Calculated properties

With r²SCAN, we obtain for hexagonal PaFeNiH6 (space group P-6m2) a calculated band gap of 0.00 eV. Calculations on tetragonal Ag8Te (space group I4/mmm) with r²SCAN yield a states at the Fermi level of 0.27 per eV per atom. With r²SCAN, we obtain for monoclinic CsKSnO3 (space group C2/c) a quadrupole coupling size (K) of 3.29 MHz, a highest NQR line (K) of 1.75 MHz, a field gradient Vzz (Sn) of -9.84 ×10²¹ V/m² and a field gradient's asymmetry (Sn) of 0.96. With r2SCAN+rVV10, we obtain for Cs4PoSe (space group P4/mmm) an electron mass (in the ab plane) of 0.34 m_e and an electron mass (along c) of 0.31 m_e. With r²SCAN, we obtain for monoclinic Ca3AgGe3 (space group C2/m) a unscreened plasma energy of free electrons of 2.58 eV, a least unscreened plasma energy over polarisations of 1.22 eV, a lowest plasmon of 13.36 eV, a sunlight absorbed by an opaque piece of 57 %, a daylight through a 10 nm film of 27 % and a width of hyperbolic range of 0.20 eV. Calculations on monoclinic In2Sn3Cl8 (space group C2/m) with r2SCAN+rVV10 yield a mean Bader basin volume (In) of 32.9 Å³, a mean Bader basin volume (Sn) of 22.1 Å³ and a mean Bader basin volume (Cl) of 32.9 Å³. With r²SCAN, we obtain for orthorhombic Ir4AgB3 (space group Pmmm) a nearest neighbours (Ir–B) of 2.11 Å and a nearest neighbours (Ag–Ag) of 2.81 Å. Calculations on orthorhombic Sr2Cu3Zn (space group Fmmm) with r²SCAN yield a mean Bader charge (Sr) of 1.34 e, a mean Bader charge (Cu) of -0.72 e and a mean Bader charge (Zn) of -0.52 e. Calculations on Sr2PtAu3In4 (space group P-4m2) with r²SCAN yield an electrons per atom (filled shells, In 5p) of 2.4 and a band centre from the Fermi level (filled shells, In 5p) of -2.87 eV. With r2SCAN+rVV10 shifted to the HSE06 gap, we obtain for ZrOF2 (space group Pca21) an onset of direct absorption at 1 per μm of 6.18 eV, a calculated onset above band gap of 0.23 eV, an onset of direct absorption at 10 per μm of 6.64 eV, a direct absorption at 589 nm of 0.00 per μm and an efficiency of an ideal solar cell 0.5 μm thick by direct absorption of 0.0 %. With r²SCAN, we obtain for tetragonal TaCo2Pd (space group P4/mmm) a net moment of 0.22 μB per atom. Calculations on monoclinic Rb3Al2P3 (space group P2_1/m) with HSE yield a calculated band gap of 2.36 eV.